Computed values

With DFT-LDA, we obtain for rutile TiO2 with 1 Al for Ti and 1 interstitial H in 8 formula units (lowest arrangement found, (110) film at +2% biaxial strain, space group P1, the ideal rutile cell's axes a ≤ b) (remark: not checked against measurements; the cell is polar, so this may be a frozen ferroelectric's response; undoped rutile TiO2 comes out much too soft; includes local shifts around the defects) an ionic polarisation (point-charge model, formal valences) of 16.1 μC/cm².
With r2SCAN ΔSCF on r2SCAN+rVV10 geometries, we obtain for an O atom (bonded to C, and to Al of the surface) of intact adsorbed acetic acid on amorphous Al2O3 with 7.2 OH per nm² (coverage 0.90 per nm²) (remark: one small patch, and a learned potential made the glass; the surface is metastable, as it has a lower form) an O 1s core-electron binding energy (CEBE) from the adsorbate-free substrate's vacuum level on a scale anchored to one measured line of 538.15 eV, a binding energy offset of the oxygen 1s photoemission peak from the substrate's own peak of 2.12 eV, an initial-state contribution to the substrate-referenced oxygen 1s binding-energy shift of 1.43 eV and an O 1s XPS shift due to final-state effects, measured from the substrate's own peak of 0.69 eV.
Calculations on the reaction BH3* + Cl* → BH2* + HCl* on Rh(111) precovered with 6.0 Cl per nm² (1.01 nm² cell) with harmonic transition-state theory on r2SCAN+rVV10//rev-vdW-DF2 (remark: the same calculation in rev-vdW-DF2 missed its lab check on clean surfaces' barriers; the barrier may be too high, as the path starts above the reactants' lowest state; the layer rearranges into a higher form than its reference, and a lower one may exist; only an estimate, as no saddle converged; the slab's lower magnetic state isn't used) yield a lg(kf/s⁻¹) at 200 °C, site-normalised, unit coverages of 0.6, a lg(kf/s⁻¹) at 300 °C, site-normalised, unit coverages of 2.8, a lg(kf/s⁻¹) at 400 °C, site-normalised, unit coverages of 4.3 and a log10 of the reverse rate constant in s⁻¹ at 300 °C, per site at unit coverages of 5.0.
With r2SCAN + T-matrix and Boltzmann transport, we obtain for substitutional Sn on the In site (SnIn) in bixbyite In₂O₃ (S₆ site of the In sublattice, net charge +1, 1x10^20 defects per cm^3, ignoring scattering by free electrons and holes) (remark: this method missed its lab check on dopants that give free carriers; the defect's scattering is probably a little low) a κ_lat(200 K) of 22.9 W m-1 K-1, a κ_lat(400 K) of 9.56 W m-1 K-1 and a κ_lat(600 K) of 6.30 W m-1 K-1.